the Bethe-Salpeter equation for an X-ray absorption spectrum (on r2SCAN's bands) gives PdSi4O9N2 (#2) a σ_abs at the first N K-edge XAS peak (BSE) of 11.91 Mb.
the Bethe-Salpeter equation for an X-ray absorption spectrum (on r2SCAN's bands) predicts that sinoite (Si2ON2) has a σ_abs at the first N K-edge XAS peak (BSE) of 3.84 Mb.
the Bethe-Salpeter equation for an X-ray absorption spectrum (on r2SCAN's bands) predicts that GeN2S2O8F6 (#12) has a σ_abs at the first N K-edge XAS peak (BSE) of 15.5 Mb.
the Bethe-Salpeter equation for an X-ray absorption spectrum (on r2SCAN's bands) gives ZnAlNOF6 (#62) a σ_abs at the first N K-edge XAS peak (BSE) of 11.24 Mb.
the Bethe-Salpeter equation for an X-ray absorption spectrum (on r2SCAN's bands) gives (NO)(BF4) (#19) (element: N) a σ_abs at the first N K-edge XAS peak (BSE) of 17.28 Mb.
the Bethe-Salpeter equation for an X-ray absorption spectrum (on r2SCAN's bands) predicts that Al9O12(NO2)F2 (P-1) has a σ_abs at the first N K-edge XAS peak (BSE) of 7.61 Mb.
the Bethe-Salpeter equation for an X-ray absorption spectrum (on r2SCAN's bands) predicts that (NO)(SO2)(BF4) (#1) has a σ_abs at the first N K-edge XAS peak (BSE) of 15.98 Mb.
the Bethe-Salpeter equation for an X-ray absorption spectrum (on r2SCAN's bands) predicts that LiBe5NOF12 (P1) has a σ_abs at the first N K-edge XAS peak (BSE) of 16.73 Mb.
the Bethe-Salpeter equation for an X-ray absorption spectrum (on r2SCAN's bands) predicts that MoNOF7 (#2) has a σ_abs at the first N K-edge XAS peak (BSE) of 12.02 Mb.
the Bethe-Salpeter equation for an X-ray absorption spectrum (on r2SCAN's bands) gives (NF4)(BF4) (#215) a σ_abs at the first N K-edge XAS peak (BSE) of 30.59 Mb.
the Bethe-Salpeter equation for an X-ray absorption spectrum (on r2SCAN's bands) predicts that HNO3 (#8) has a σ_abs at the first N K-edge XAS peak (BSE) of 7.28 Mb.
the Bethe-Salpeter equation for an X-ray absorption spectrum (on r2SCAN's bands) predicts that RhSi4O8N2Br (#11) (element: N) has a σ_abs at the first N K-edge XAS peak (BSE) of 10.46 Mb.
the Bethe-Salpeter equation for an X-ray absorption spectrum (on r2SCAN's bands) gives NHF6 (#160) a σ_abs at the first N K-edge XAS peak (BSE) of 28.59 Mb.
the Bethe-Salpeter equation for an X-ray absorption spectrum (on r2SCAN's bands) gives ZnN2O2F4 (#12) a σ_abs at the first N K-edge XAS peak (BSE) of 16.99 Mb.